[r2SCAN+rVV10] ZrO2 in the polar orthorhombic Pca2_1 structure with La replacing 6.25% and Al replacing 6.25% of the cations, charge-balanced by vacancies on 3.12% of the O sites, zero external stress, one special quasi-random Zr28La2Al2O62 cell, domain-wall-free switching with interchange of the spacer and polar layers (remark: not checked against measurements; the polar phase is strongly distorted; includes an atom's hop to another site): polarisation switching barrier = 28.8 meV per formula unit, energy difference between the reversed and initial states at fixed dopant positions = 22.3 meV per formula unit, half of the polarisation reversal 2P_s along the c-axis = 41.8 μC/cm2